Simulation summary

[MACE-MPA-0 (machine-learned potential)] RuGa2Al6 in P-62m: lowest optical phonon at the zone centre (negative if imaginary) = 90.26 cm⁻¹
[PET-OMat-S (machine-learned potential)] V₅ZnC₂ in #71: lowest optical phonon at the zone centre (negative if imaginary) = 136.2 cm⁻¹